Within r²SCAN, K4CuO2I2 (Ibam) is found to have a volume of 29.9 Å3/atom.
Within r2SCAN+rVV10, MnCrO4 (C2/m) is found to have a net magnetization of 0.83 μB per atom. Experiment gives Mn0.5Cr0.5O2 (alloy, orthorhombically distorted rutile, CaCl2 type, Pnnm) a saturation moment per atom of 0.107 μB.
Within r²SCAN, NaNbO3 (R32) is found to have a crystallographic density Dx of 4.31 g cm⁻³, an energy above the convex hull of competing phases of 135 meV atom⁻¹ and a cohesive energy per atom of 5.81 eV atom⁻¹. Experiment gives NaNbO3 (orthorhombic, Pbcm) a density of 4.55 g/cm³.
Within r2SCAN+rVV10, KAgF4 (I4/mcm) is found to have a crystallographic density Dx of 3.88 g cm⁻³, an energy above the convex hull of competing phases of -78 meV atom⁻¹ and a cohesive energy per atom of 3.22 eV atom⁻¹. In the lab, it shows a density of 3.81 g/cm³ (KBrF4 type, powder, X-ray density).
Within GGA-PBE, GdRhPdSn (F-43m) is found to have a maximum magnetic moment on an individual atom of 6.95 μ_B, a μ0M of 0.00 T, a magnitude of the spin polarization at the Fermi level of 0.0 % and an energy advantage of parallel spin alignment over the best alternative arrangement of -3 meV per magnetic atom.
Within r²SCAN, Mn2Ni4GaGe (P4/mmm) is found to have a net magnetization of 1.15 μB per atom.
RbTl4Br5 (P4/mmm) was studied in rev-vdW-DF2, where its volume equals 31.9 Å3/atom.
Li4Ba (I4/mmm) was studied in GGA-PBE, where its formation enthalpy equals 0.04 eV atom⁻¹.